Computed values

SCAN+rVV10 run on Ti2FeIn, (110) film, about 8 Å thick (on the ordered crystal's own axes) finished: density of states within about 0.2 eV of the Fermi energy = 0.860 states/eV per atom
r²SCAN+rVV10 run on FeNi6Ge [P4/mmm], manganese substitutional on iron, substitution level 1/4 finished: density of states within about 0.4 eV of the Fermi energy = 0.573 states/eV per atom, spin polarization near E_F = -41.07 %, M_tot per cell = 25.6 Bohr magnetons, maximum local spin moment = 3.681 Bohr magnetons
r²SCAN+D3(BJ) run on cubic ZrPt3 (111) surface, 6.9 Å thick film finished: workfunction = 5.01 eV
r2SCAN run on Cd5Se4Te (100) surface [I-4], 14.6 Å thick film finished: surface formation energy = 0.63 J/m²
r2SCAN run on Ta8Pt [I4/mmm] finished: density of states within about 0.2 eV of the Fermi energy = 0.672 states/eV per atom
r²SCAN+D3(BJ) run on LiAlSi2O6 [C222] finished: calculated electronic band gap = 5.63 eV
r2SCAN run on BaIr2GaSn (100) surface [P4/nmm], 8.9 Å thick film finished: surface formation energy = 0.99 J/m²
HSE06 run on In7NAs6 [R3m] finished: calculated HOMO-LUMO gap = 0.028 eV
PET-OMAD-S (machine-learned potential) run on Pd3Au2In2Sn [R3m] finished: frequency of the lowest Γ-point optical mode (negative values denote imaginary frequencies) = 36.95 cm^-1
r2SCAN run on Ba2Ti5O9 [P4/mmm], neutral oxygen vacancy (site 1 of 4), 32-atom supercell finished: mean outward relaxation of the nearest neighbours around the defect = 0.004 angstrom, maximum change in position of a host atom = 0.028 angstrom
HSE06 run on Cu5P2 (110) surface [Ibam], 10.2 Å thick film finished: calculated electronic band gap = 0.00 eV
PBEsol run on Cs2Cu2Cd2SeS3 [Cm] finished: ΔE_f = -0.71 eV/atom